| compound | system | theory | remark | result |
|---|---|---|---|---|
| one HCl molecule on free-standing monolayer h-BN with a ten-atom hole (two fused rings) whose 8 rim atoms each carry one H | the relaxed defect's two sides differ, and one is called the upper | transition-state theory on r²SCAN+rVV10 | not checked against measurements; rough, by a factor of ten or more; no tunnelling | log10(k/s⁻¹) for crossing the permeation barrier, per pore, from the gas at 1 bar and 25 °C 1.7; log10 of the pre-exponential factor in s⁻¹ for permeation per pore from the gas at 1 bar and 25 °C 4.9; log10(k/s⁻¹) for crossing the permeation barrier, per pore, from the gas at 1 bar and 400 °C 4.0; log10 of the pre-exponential factor in s⁻¹ for permeation per pore from the gas at 1 bar and 400 °C 5.4 |
| isolated He atom on a free-standing pristine graphene sheet | - | transition-state theory on RPBE-D3(0) on r²SCAN+rVV10 geometries | not checked against measurements; rough, by a factor of ten or more; no tunnelling | log10(k/s⁻¹) for crossing the permeation barrier, per pore, from the gas at 1 bar and 25 °C -176.6; log10(k/s⁻¹) for crossing the permeation barrier, per pore, from the gas at 1 bar and 400 °C -74.7 |
| one N2 molecule on free-standing nanoporous graphene (one C6 ring removed, 6 pore-edge C atoms replaced by N) | - | transition-state theory on HSE06-D3(BJ) on r²SCAN+rVV10 geometries | not checked against measurements; rough, by a factor of ten or more; no tunnelling | log10(k/s⁻¹) for crossing the permeation barrier, per pore, from the gas at 1 bar and 25 °C -1.2; log10(k/s⁻¹) for crossing the permeation barrier, per pore, from the gas at 1 bar and 400 °C 2.6 |